{"formula": "low quartz (silicon dioxide)", "case": "H_i-Al_Si complex, in its lowest form at each charge", "xc": "DD-r²SCAN", "remark": "the supercell may bias an open shell's anisotropy; not checked against measurements", "strain derivative of the defect formation energy, dE_f/dε, for biaxial tension in the (001) plane, q = +1, E_F at the VBM [meV/%]": -44, "lowest slope of formation energy vs. tensile strain among defect orientations, uniaxial stress along [100], charge +1, Fermi level at the valence band maximum [meV/%]": -38, "formation energy change per unit tensile strain under [100] uniaxial stress, highest value over orientations, q = +1, E_F at the valence band maximum [meV/%]": 3}
{"formula": "monoclinic zirconium oxide", "case": "V_O-Ti_Zr complex, in its lowest form at each charge", "xc": "DD-r²SCAN", "remark": "the supercell may bias an open shell's anisotropy; not checked against measurements", "biaxial strain coefficient of the formation energy, (001) plane, tensile strain positive, charge state q = 0 [meV/%]": 50, "dE_f/dε (uniaxial stress ∥ [100], tensile ε > 0, q = 0) [meV/%]": 7}
{"formula": "θ-aluminium oxide", "case": "N_O-Hf_Al complex, in its lowest form at each charge", "xc": "DD-r²SCAN", "remark": "the supercell may bias an open shell's anisotropy; not checked against measurements", "strain derivative of the defect formation energy, dE_f/dε, for biaxial tension in the (001) plane, q = -1, E_F at the VBM [meV/%]": -361, "formation energy strain slope, uniaxial tension ∥ [100], q = -1, E_F − E_VBM = 0 [meV/%]": -110}